Task: estimate the DFT (r2SCAN) result for RuIr (R-3m).
Answer: calculated band gap 0.00 eV